r²SCAN+rVV10 predicts that triclinic Bi11 In20 Ru1 Se48 (P1) has an E_form of -0.46 eV/atom.

DFT-r2SCAN predicts that δ-Ni2Al3(11-20) surface (P-3m1) (spin-unpolarized) has a workfunction of 4.80 eV.

DFT-r2SCAN predicts that monoclinic Cs2 Mo3 O10 (C2/c) has a crystal density of 4.05 g/cm^3, an energy relative to competing phases of -8 meV atom⁻¹ and an atomization energy per atom of 5.33 eV/atom.

the study of doping limits (r²SCAN, against HSE06's band edges) predicts that Ag2TiO3 (C2/c) has a CBM energy minus n-type Fermi-level pinning energy of 1.13 eV and a p-type pinning energy relative to the VBM of 0.92 eV.

DFT-r2SCAN gives orthorhombic BT4(010) surface (Pmmn) a r2SCAN molecular adsorption energy of H2 of -0.11 eV.

DFT-r2SCAN gives cubic Ir1 Sn2 (Fm-3m) a crystal density of 11.04 g/cm^3, an energy relative to competing phases of -45 meV atom⁻¹, an atomization energy per atom of 4.81 eV/atom and a DOS at E_F of 0.41 per eV per atom.

DFT-r2SCAN gives tetragonal C1 Ta1 V2 (P4/nmm) a maximum on-site magnetic moment of 0.74 Bohr magnetons, a saturation magnetisation μ_0M_s of 0.00 T, an abs((N_↑ − N_↓)/(N_↑ + N_↓)) at E_F of 0.00 % and a FM stabilisation energy against the most favourable competing order of -17 meV per magnetic atom.

r²SCAN+rVV10 predicts that orthorhombic F5 Sr2 (Ibam) has a bulk elastic modulus of 79 GPa.

DFT-PBEsol predicts that Sr2CuGeSi2 (Fmmm) has a bulk elastic modulus of 64 GPa.

DFT-r2SCAN gives spinel NiRh2S4(100) surface a r2SCAN molecular adsorption energy of CH4 of -0.10 eV.

DFT-r2SCAN predicts that orthorhombic Ag1 Y3 (Pnma) has a bulk elastic modulus of 47 GPa.

DFT-HSE06 gives monoclinic Be1 Nb36 O96 Sr5 (Pm) a computed electronic band gap of 3.74 eV.